At the r²SCAN level, trigonal Sr2RaI6 (P-31m, no. 162) shows an optical dielectric constant calculated with r2SCAN of 3.20. At the r²SCAN level, pyrite-type MgTe2 (Pa-3) shows an optical dielectric constant calculated with r2SCAN of 8.77. At the r²SCAN level, cubic lithium zinc phosphide (F-43m, no. 216) shows an optical dielectric constant calculated with r2SCAN of 8.81. According to r²SCAN, orthorhombic AuLi3S2 (Ibam, no. 72) has an optical dielectric constant calculated with r2SCAN of 5.05. At the r²SCAN level, cubic sodium tetrathiophosphate shows an optical dielectric constant calculated with r2SCAN of 3.86. According to r²SCAN, trigonal Hf2LuCsO6 (P-3m1, no. 164) has an optical dielectric constant calculated with r2SCAN of 4.28. According to r²SCAN, tetragonal ordered Cs0.6Rb0.4Br0.4Cl0.6 (I4/mmm, no. 139) has an optical dielectric constant calculated with r2SCAN of 2.77. At the r²SCAN level, trigonal Sn2BaAs2 (P-3m1, no. 164) shows an optical dielectric constant calculated with r2SCAN of 14.24. According to r²SCAN, cubic ScCuCs2Br6 (Fm-3m, no. 225) has an optical dielectric constant calculated with r2SCAN of 4.22. At the r²SCAN level, hexagonal aluminium iodate (P63, no. 173) shows an optical dielectric constant calculated with r2SCAN of 3.77. At the r²SCAN level, RbAl(SO4)2 (P-3m1) shows an optical dielectric constant calculated with r2SCAN of 2.26. According to r²SCAN, hexagonal LaHBr2 (P63/mmc, no. 194) has an optical dielectric constant calculated with r2SCAN of 4.07. At the r²SCAN level, Bi2O2S (Pnnm) shows an optical dielectric constant calculated with r2SCAN of 9.52. According to r²SCAN, BaBiF6 (R-3) has an optical dielectric constant calculated with r2SCAN of 3.00. According to r²SCAN, KLi2F3 (Cmc21) has an optical dielectric constant calculated with r2SCAN of 1.90. At the r²SCAN level, orthorhombic Pb2Ba3O7 (Cmcm, no. 63) shows an optical dielectric constant calculated with r2SCAN of 5.36. At the r²SCAN level, LaTeBr (P4/nmm) shows an optical dielectric constant calculated with r2SCAN of 7.77. According to r²SCAN, monoclinic lithium hydrogen carbonate (Cc, no. 9) has an optical dielectric constant calculated with r2SCAN of 2.25. According to r²SCAN, double perovskite ScSr2SbO6 (P21/c, no. 14) has an optical dielectric constant calculated with r2SCAN of 3.90. At the r²SCAN level, tetragonal CuPN2 (I-42d, no. 122) shows an optical dielectric constant calculated with r2SCAN of 6.01. According to r²SCAN, cubic HeAlF3 (Pm-3m, no. 221) has an optical dielectric constant calculated with r2SCAN of 1.91. According to r²SCAN, orthorhombic Li3Al2H12B (Pnma, no. 62) has an optical dielectric constant calculated with r2SCAN of 2.31. At the r²SCAN level, orthorhombic VLiRb2S4 (Fddd, no. 70) shows an optical dielectric constant calculated with r2SCAN of 3.76. At the r²SCAN level, rhombohedral InNaSe2 (R-3m, no. 166) shows an optical dielectric constant calculated with r2SCAN of 6.42.